{"formula": "β-brass (ZnCu)", "sg": "Pm-3m, no. 221", "case": "(110) facet, 8.2 Å thick", "xc": "DFT (PBEsol)", "density of states within about 0.2 eV of the Fermi level [states/eV per atom]": 0.296}
{"formula": "ZrTi2C3", "sg": "P-3m1", "xc": "DFT (PBE)", "density of states within about 0.2 eV of the Fermi level [states/eV per atom]": 0.153}
{"formula": "anti-NiAs-type NbN", "xc": "DFT (PBEsol)", "density of states within about 0.2 eV of the Fermi level [states/eV per atom]": 0.208, "mean Fermi velocity [10⁵ m/s]": 4.537}
{"formula": "Al4HgNi", "sg": "R-3m, no. 166", "xc": "DFT (PBEsol)", "density of states within about 0.2 eV of the Fermi level [states/eV per atom]": 0.316}
{"formula": "SnNiCuAg", "case": "film, in (110) orientation,, ≈9-Å-thick layer", "xc": "r2SCAN+SOC", "density of states within about 0.2 eV of the Fermi level [states/eV per atom]": 0.440}
{"formula": "Hf2SSe2Te", "sg": "Pm, no. 6", "case": "ultrathin sheet, thickness of 3 layers", "xc": "PBE+D3(BJ)", "remark": "doubtful", "density of states within about 0.2 eV of the Fermi level [states/eV per atom]": 0.101}
{"formula": "ZrMg(11-20) surface", "sg": "R-3m, no. 166", "case": "10.6 Å thick", "xc": "DFT (r2SCAN)", "density of states within about 0.2 eV of the Fermi level [states/eV per atom]": 0.891}
{"formula": "TiHfN2(110) surface", "sg": "P4/mmm, no. 123", "case": "8.8 Å thick", "xc": "DFT (PBEsol)", "density of states within about 0.2 eV of the Fermi level [states/eV per atom]": 0.504}